- non-crystalline HfO₂ bearing 6.7 surface OH groups per nm², reaction O-AlCl2* + H2O → O-AlCl(OH)* + HCl (co-reactant's ligand exchange; following O-H* + AlCl3 → O-AlCl2* + HCl; the grafted Al is bonded to one O and one OH of the surface), A_cell = 1.19 nm²: r²SCAN+rVV10 (remark: not checked against measurements; one patch of a glass that a learned potential made) adsorption energy E_ads of the reactant (negative = exothermic) -1.01 eV, reaction energy from separated reactants to separated products 0.40 eV, final-state energy with the by-product desorbed, referenced to the isolated reactants (best site found) 0.33 eV, energy of the adsorbed products relative to the separated reactants, prior to desorption -0.05 eV, desorption energy of the gas-phase product 0.45 eV
- amorphous SiO2 with 4.1 OH per nm², band of the symmetric C-H stretch of CH3 bonded to O (one mode per cell) at the reacting site after the step O-H* + SiMe3(OMe) → O-SiMe2(OMe)* + CH4, 1.5 nm² cell: r²SCAN+rVV10 (remark: one small patch, and a learned potential made the glass; the product may have lower forms) mean bond length ⟨r⟩ of the stretching bonds 1.093 angstrom, Cartesian interatomic force constant along the bond 30.0 eV/Å²
- amorphous In-Ga-Zn-O (In:Ga:Zn = 2:1:3), In atom (with a share of the trapped electrons; neighbours O at 2.09, 2.22, 2.26, 2.45 and 2.47 Å; nearest metal Zn at 2.65 Å; 5.4 Å from the defect) at an O vacancy holding one H (charge -1; as H on metal; the missing O was bonded to 1 Ga and 3 Zn; nearest metals Ga at 1.8 Å, Zn at 1.9 Å, Zn at 2.5 Å, Zn at 2.9 Å and Zn at 3.3 Å): r²SCAN (remark: not checked against measurements; a learned potential made the glass; it may ionize in a larger cell; metals trap two of the electrons, and in HSE06 such forms are almost never as stable as charge +1; without the cell's charged background, about 0.2 eV higher per unit of positive charge; with the core hole its sign may differ) initial-state contribution to the In 1s binding energy shift from the average over In atoms in the defect-free film -0.23 eV, In 1s binding energy shift without final-state effects, relative to the same atom in the absence of the defect -0.34 eV
- orthorhombic Hf₀.₅Zr₀.₅O₂ MIM structure with W(001) electrodes, O atom (bonded to 1 Hf at 2.06 Å, 2 Zr at 2.20 to 2.21 Å and 1 La at 2.59 Å; bonded to the added La; 3.7 Å into the orthorhombic Hf0.5Zr0.5O2 from the electrode's outer plane that the polarization points towards) at La on Hf's site (2.4 Å into the orthorhombic Hf0.5Zr0.5O2 from the electrode's outer plane that the polarization points towards) in a stack: r²SCAN ΔSCF (remark: atoms' shifts narrowly missed their lab check; one small model of the interface) change in the same atom's O 1s binding energy on introducing the defect -0.21 eV